Simulation summary

PET-MAD-S 1.6 (machine-learned potential) predicts that Zr6Ag3Al2In (Cmmm) has a bulk modulus K of 101 GPa. GGA-PBEsol predicts that MgCdZn4Se4STe (P1) has a bulk modulus K of 58 GPa. As measured, MnSiO3 (clinopyroxene P21/c) has a bulk modulus of 102 GPa. vdW-DF2 predicts that MnSiO3 (R-3, no. 148) has a bulk modulus K of 163 GPa. WC predicts that RbMgH2F (P4/mmm, no. 123) has a bulk modulus K of 43 GPa. PET-OMat-S (machine-learned potential) predicts that CsRbCa2P2 (P4mm, no. 99) has a bulk modulus K of 22 GPa. GGA-PBEsol predicts that Mg2Cd3HgSe6 (P3m1) has a bulk modulus K of 50 GPa. GGA-PBEsol gives KLaSn2O6 (C2/m, no. 12) a bulk modulus K of 88 GPa. EAM (force field) predicts that Ti2WPt (Fm-3m, no. 225) has a bulk modulus K of 204 GPa. PET-OMat-S (machine-learned potential) gives BaPdZn2Si (I4mm) a bulk modulus K of 62 GPa. GGA-PBEsol predicts that Ba4SrN2S2 (C2/m, no. 12) has a bulk modulus K of 39 GPa. PET-OMAD-S (machine-learned potential) gives TiRhCu4 (F-43m, no. 216) a bulk modulus K of 180 GPa. GFN1-xTB (tight binding) predicts that Cu7Te (Fm-3m, no. 225) has a bulk modulus K of 98 GPa. GGA-PBEsol gives Pd6Ge2Si (P-62m, no. 189) a bulk modulus K of 188 GPa. EAM (force field) predicts that NiAl5 (C2/m, no. 12) has a bulk modulus K of 92 GPa. GGA-PBEsol gives Zr2MnCo6Sn3 (Immm, no. 71) a bulk modulus K of 176 GPa. GGA-PBEsol predicts that BaSr2Zn (I4/mmm) has a bulk modulus K of 16 GPa. GGA-PBEsol gives KLiZnO2 (P3m1, no. 156) a bulk modulus K of 76 GPa. GGA-PBEsol predicts that Pd4Au (Immm) has a bulk modulus K of 198 GPa. MACE-MPA-0 (machine-learned potential) predicts that BaSr3Mg2As4 (Cm) has a bulk modulus K of 38 GPa. SevenNet-l3i5 (machine-learned potential) predicts that BeZn2S3 (P3m1, no. 156) has a bulk modulus K of 78 GPa. GGA-PBEsol predicts that InAlTe2 (Cc, no. 9) has a bulk modulus K of 23 GPa. GGA-PBEsol gives KNa2AsO4 (I-42m, no. 121) a bulk modulus K of 44 GPa. GGA-PBEsol predicts that Ta3VRh4 (I4/mmm, no. 139) has a bulk modulus K of 259 GPa. GGA-PBEsol predicts that Sr3ZrAl2O9 (P-3m1, no. 164) has a bulk modulus K of 158 GPa. GGA-PBEsol gives GaAl3SbAs3 (P3m1, no. 156) a bulk modulus K of 65 GPa. PET-MAD-S 1.6 (machine-learned potential) predicts that Ra2MgSeO6 (Fm-3m, no. 225) has a bulk modulus K of 120 GPa. PET-OMAD-S (machine-learned potential) predicts that Hg2Zn4S3Se3 (P3m1, no. 156) has a bulk modulus K of 63 GPa. GGA-PBEsol gives YNi2Zn (P6_3/mmc, no. 194) a bulk modulus K of 99 GPa. GGA-PBEsol predicts that RhIr4Al5 (P4/mmm, no. 123) has a bulk modulus K of 240 GPa. r²SCAN gives Sc2IrCu (Fm-3m, no. 225) a bulk modulus K of 136 GPa. PET-OMat-S+D3(BJ) (machine-learned potential) gives Ag2ZnSiSe4 (Pmn21) a bulk modulus K of 54 GPa. SevenNet-0 (machine-learned potential) gives BaInGeH (P3m1, no. 156) a bulk modulus K of 29 GPa.